First-principles data

single Au adatom at a square-microfacet (A-type) step on the Ag(111) surface / transition-state theory on RPBE with r2SCAN+rVV10's prefactor (remark: the same calculation in r2SCAN+rVV10 missed its lab check on barriers) / jump rate per path parallel to the step at its foot, 25 °C 4.9e+07 s⁻¹ / jump rate per path parallel to the step at its foot, 100 °C 4.2e+08 s⁻¹ / jump rate per path parallel to the step at its foot, 250 °C 4.9e+09 s⁻¹ / jump rate per path parallel to the step at its foot, 400 °C 1.9e+10 s⁻¹
isolated In adatom at a close-packed step edge of Ir(100) / transition-state theory on r2SCAN+rVV10 (remark: this method missed its lab check on barriers) / jump rate per path parallel to the step at its foot, 25 °C 54000 s⁻¹ / jump rate per path parallel to the step at its foot, 100 °C 1.9e+06 s⁻¹ / jump rate per path parallel to the step at its foot, 250 °C 1.1e+08 s⁻¹ / jump rate per path parallel to the step at its foot, 400 °C 1.1e+09 s⁻¹
single Ta adatom at a square-microfacet (A-type) step on the Rh(111) surface / transition-state theory on PBEsol (remark: the same calculation in r2SCAN+rVV10 missed its lab check on barriers; the adatom is metastable, as it's lower once it enters or rearranges the surface) / jump rate per path parallel to the step at its foot, 25 °C 3.5 s⁻¹ / jump rate per path parallel to the step at its foot, 100 °C 860 s⁻¹ / jump rate per path parallel to the step at its foot, 250 °C 450000 s⁻¹ / jump rate per path parallel to the step at its foot, 400 °C 1.4e+07 s⁻¹
isolated Pd atom adsorbed at the B-type ledge of Ti(0001) (triangular microfacet geometry) / transition-state theory on RPBE with PBEsol's prefactor (remark: the same calculation in r2SCAN+rVV10 missed its lab check on barriers) / jump rate per path parallel to the step at its foot, 25 °C 1.5e+10 s⁻¹ / jump rate per path parallel to the step at its foot, 100 °C 3.7e+10 s⁻¹